| formula | system | method | remark | result |
|---|---|---|---|---|
| wurtzite-type AlN with zinc substituted on 25% and zirconium on 25% of the cation sites | no applied stress, one quasirandom Al24Zn12Zr12N48 supercell, single-domain homogeneous reversal by way of the h-BN-type structure | r2SCAN+rVV10 | not checked against measurements | switching barrier Eb 124.3 meV per formula unit; end-point energy difference of the switching path (final minus initial) at fixed dopant arrangement -4.3 meV per formula unit; half of the polarisation reversal 2P_s along the c-axis 108.3 μC/cm² |
| polar orthorhombic ZrO2 (space group 29) with cation-site Ca at 3.12% and compensating O vacancies on 1.56% of the O sublattice | film orientation (111), biaxial strain -2%, one Zr31CaO63 SQS, switching path: uniform, via Pbcm, oxygen through the cation planes | HSE06 on r2SCAN+rVV10 geometries | not checked against measurements | switching barrier Eb 150.5 meV per formula unit |
| wz-Al0.75Sc0.25N with a cation-site Y concentration of 16.7% | (0001) film under +3% biaxial strain, one quasirandom Al28Sc12Y8N48 supercell, lowest of the unconstrained polarization-reversal paths found, 48 f.u. reversed | LDA | not checked against measurements | switching barrier Eb 27.3 meV per formula unit |
| wurtzite-type GaN with strontium substituted on 25% and tin on 25% of the cation sites | no applied stress, one quasirandom Ga24Sr12Sn12N48 supercell, lowest-energy route found for polarity inversion of 48 f.u., path unconstrained | PBEsol | not checked against measurements; a structure has almost no gap, so the k-mesh may be too coarse | switching barrier Eb 42.6 meV per formula unit |
| wurtzite Al0.83Sc0.17N with charge-compensating vacancies on 2.08% of cation sites and 2.08% of N sites | no applied stress, one quasirandom Al39Sc8N47 supercell, single-domain homogeneous reversal by way of the h-BN-type structure | r2SCAN | not checked against measurements | switching barrier Eb 126.5 meV per formula unit; end-point energy difference of the switching path (final minus initial) at fixed dopant arrangement 2.5 meV per formula unit |
| polar orthorhombic (Pca21) Hf0.5Zr0.5O2 with Mg on 3.12% of the cation sites and compensating vacancies on 1.56% of the O sites | (111) film at +3% biaxial strain, one quasi-random Zr16Hf15MgO63 cell, uniform polarization reversal with the polar and spacer layers swapping roles | r2SCAN | not checked against measurements; another path to the same state is lower | switching barrier Eb 30.1 meV per formula unit |
| wz-AlN with a cation-site Yb concentration of 4.17% | no applied stress, one quasirandom Al46Yb2N48 supercell, single-domain homogeneous reversal by way of the h-BN-type structure | LDA | not checked against measurements | switching barrier Eb 184.6 meV per formula unit; end-point energy difference of the switching path (final minus initial) at fixed dopant arrangement 0.0 meV per formula unit; half of the polarisation reversal 2P_s along the c-axis 132.8 μC/cm² |
| polar orthorhombic HfO2 (space group 29) with cation-site In at 18.8% and compensating O vacancies on 4.69% of the O sublattice | mechanically free, single SQS configuration Hf26In6O61, uniform polarization flip, spacer layers turn polar and polar layers turn into spacers | LDA | not checked against measurements | switching barrier Eb 51.6 meV per formula unit; end-point energy difference of the switching path (final minus initial) at fixed dopant arrangement 44.6 meV per formula unit; half of the polarisation reversal 2P_s along the c-axis 44.0 μC/cm² |
| polar orthorhombic (Pca21) HfO2 with Ce on 6.25% of the cation sites | (111) film at +1% biaxial strain, one quasi-random Hf30Ce2O64 cell, lowest unconstrained path found for polarization reversal in 32 formula units | HSE06 on r2SCAN+rVV10 geometries | not checked against measurements | switching barrier Eb 69.3 meV per formula unit |
| O-deficient orthorhombic Pca2_1 HfO2 with uncompensated vacancies on 1.56% of the O sites | (111) film at +2% biaxial strain, Hf32O63 cell, uniform polarization reversal through the tetragonal structure | LDA | not checked against measurements | switching barrier Eb 64.0 meV per formula unit; end-point energy difference of the switching path (final minus initial) at fixed dopant arrangement 2.0 meV per formula unit; half of the polarisation reversal 2P_s along the c-axis 52.9 μC/cm² |
| polar o-ZrO2 with 6.25% of the cations replaced by Ge | film orientation (111), biaxial strain 0%, one Zr30Ge2O64 SQS, switching path: uniform, via Pbcm, oxygen through the cation planes | r2SCAN | not checked against measurements | switching barrier Eb 168.2 meV per formula unit; end-point energy difference of the switching path (final minus initial) at fixed dopant arrangement 0.2 meV per formula unit; half of the polarisation reversal 2P_s along the c-axis 79.1 μC/cm² |
| wurtzite AlN with Zn on 6.25% of the cation sites and Mo on 2.08% of the cation sites | stress-free, one quasi-random Al44Zn3MoN48 cell, lowest unconstrained path found for polarization reversal in 48 formula units | r2SCAN | not checked against measurements | switching barrier Eb 78.1 meV per formula unit |
| Y,Ga-codoped polar orthorhombic (Pca2_1) ZrO2 with Y on 6.25% and Ga on 6.25% of the cation sites and compensating vacancies on 3.12% of the O sites | σ = 0, Zr28Y2Ga2O62 SQS (one configuration), homogeneous P reversal through Pbcm, O anions traversing the metal planes | PBEsol | not checked against measurements | switching barrier Eb 135.7 meV per formula unit; end-point energy difference of the switching path (final minus initial) at fixed dopant arrangement 36.6 meV per formula unit; half of the polarisation reversal 2P_s along the c-axis 77.1 μC/cm² |
| FE-phase HfO2 (Pca21) with [Al] = 12.5% of cation sites, compensating [V_O] = 3.12% of O sites and the dopants filling consecutive cation c-planes one by one | zero stress, Hf28Al4O62 supercell, homogeneous switching via Pbcm with O atoms crossing the cation planes | LDA | not checked against measurements | switching barrier Eb 115.5 meV per formula unit; end-point energy difference of the switching path (final minus initial) at fixed dopant arrangement -0.1 meV per formula unit; half of the polarisation reversal 2P_s along the c-axis 73.4 μC/cm² |
| polar orthorhombic Hf0.5Zr0.5O2 (space group 29) with cation-site La at 6.25% and compensating O vacancies on 1.56% of the O sublattice | (001)-oriented film at -3% epitaxial strain, biaxial, one Hf15Zr15La2O63 special quasirandom structure, uniform switching in which polar layers become spacers and vice versa | r2SCAN | not checked against measurements | switching barrier Eb 69.0 meV per formula unit; end-point energy difference of the switching path (final minus initial) at fixed dopant arrangement 46.5 meV per formula unit; half of the polarisation reversal 2P_s along the c-axis 57.4 μC/cm² |
| polar orthorhombic ZrO2 (space group 29) with cation-site Mn at 6.25% and compensating O vacancies on 3.12% of the O sublattice | fully relaxed, one Zr30Mn2O62 SQS, uniform switching through the tetragonal P4_2/nmc structure | r2SCAN | not checked against measurements; probably an upper bound | switching barrier Eb 28.0 meV per formula unit |
| Y,Sc-codoped polar orthorhombic (Pca2_1) ZrO2 with Y on 3.12% and Sc on 3.12% of the cation sites and compensating vacancies on 1.56% of the O sites | mechanically free, single SQS configuration Zr30YScO63, uniform polarization flip, spacer layers turn polar and polar layers turn into spacers | LDA | not checked against measurements | switching barrier Eb 32.7 meV per formula unit; end-point energy difference of the switching path (final minus initial) at fixed dopant arrangement 19.0 meV per formula unit; half of the polarisation reversal 2P_s along the c-axis 50.9 μC/cm² |
| HfO2:(La,W) in the polar Pca2₁ phase, on 6.25% and 3.12% of cation sites respectively | σ = 0, Hf29La2WO64 SQS (one configuration), homogeneous P reversal through Pbcm, O anions traversing the metal planes | LDA | not checked against measurements | switching barrier Eb 150.2 meV per formula unit; end-point energy difference of the switching path (final minus initial) at fixed dopant arrangement 2.0 meV per formula unit; half of the polarisation reversal 2P_s along the c-axis 67.8 μC/cm² |
| polar orthorhombic HfO2 (space group 29) with cation-site Mg at 3.12% and compensating O vacancies on 1.56% of the O sublattice | (001) film under +3% biaxial strain, one quasirandom Hf31MgO63 supercell, lowest of the unconstrained polarization-reversal paths found, 32 f.u. reversed | HSE06 on r2SCAN+rVV10 geometries | not checked against measurements; the path passes a structure below both polar states; its saddle is one of uniform reversal | switching barrier Eb 7.7 meV per formula unit |
| wurtzite GaN with charge-compensating vacancies on 2.08% of cation sites and 2.08% of N sites | mechanically free, Ga47N47 cell, homogeneous polarity inversion along the layered hexagonal pathway | r2SCAN+rVV10 | not checked against measurements | switching barrier Eb 417.7 meV per formula unit; end-point energy difference of the switching path (final minus initial) at fixed dopant arrangement -0.1 meV per formula unit |
| cation–anion codoped Pca2₁ Hf0.5Zr0.5O2 (Ga on 3.12% of cation sites, F on 1.56% of anion sites) | no applied stress, one quasirandom Zr16Hf15GaO63F supercell, lowest-energy route found for polarity inversion of 32 f.u., path unconstrained | PBEsol | not checked against measurements; its saddle is one of uniform reversal | switching barrier Eb 47.6 meV per formula unit |
| polar orthorhombic ZrO2 (space group 29) with cation-site Bi at 6.25% and compensating O vacancies on 1.56% of the O sublattice | mechanically free, single SQS configuration Zr30Bi2O63, uniform polarization flip, spacer layers turn polar and polar layers turn into spacers | HSE06 on r2SCAN+rVV10 geometries | not checked against measurements | switching barrier Eb 39.1 meV per formula unit |
| wurtzite-type GaN with magnesium substituted on 4.17% and niobium on 2.08% of the cation sites | no applied stress, one quasirandom Ga45Mg2NbN48 supercell, lowest-energy route found for polarity inversion of 48 f.u., path unconstrained | LDA | not checked against measurements | switching barrier Eb 114.8 meV per formula unit |
| wz-AlN with a cation-site In concentration of 16.7% | (0001) layer under equibiaxial strain of +3%, one Al40In8N48 special quasi-random cell, domain-wall-free polarity inversion through the h-BN-like layered structure | r2SCAN+rVV10 | not checked against measurements | switching barrier Eb 302.4 meV per formula unit; end-point energy difference of the switching path (final minus initial) at fixed dopant arrangement 0.1 meV per formula unit; half of the polarisation reversal 2P_s along the c-axis 116.9 μC/cm² |